Computed values

K2MoTeF5 in P-1
functional: r2SCAN+U
maximum atomic magnetic moment μ_max: 1.06 Bohr magnetons
saturation magnetisation μ_0M_s: 0.00 T
energy of the lowest non-ferromagnetic order relative to the ferromagnetic state: -4 meV per magnetic atom

monoclinic Ba₂Eu(BO₃)₂ in C2/m
functional: DFT-r2SCAN
magnetic moment: 0.64 μB/atom

Pt13Ga5 in C2/m
functional: DFT-PBE
calculated density: 17.32 g/cc
E_hull (compound itself excluded from the hull): 19 meV atom⁻¹
E_coh per atom: 5.18 eV/atom
density of states at the Fermi level: 0.57 per eV per atom

AcTiO3 in R-3c
functional: DFT-r2SCAN
average volume per atom: 12.9 Å³/atom